compound & space group & functional & electric field gradient (EFG) V$_{zz}$ at yttrium nuclei [×10²¹ V/m²] & Y-site field-gradient asymmetry parameter \\
\hline
Y2Fe3Ge5 & Ibam & DFT-r2SCAN & 3.40 & 0.11 \\